Formula, Symmetry, Theory, Shear modulus [GPa], Young's modulus [GPa]
hexagonal Re3ZnN6, P63/mcm, r²SCAN, 69, 184
tetragonal Au2Y, I4/mmm, r2SCAN+rVV10, 43, 114
monoclinic Pt3W, Cm, r²SCAN, 125, 330
tetragonal IrTaMgNa, P4/nmm, r²SCAN, 26, 65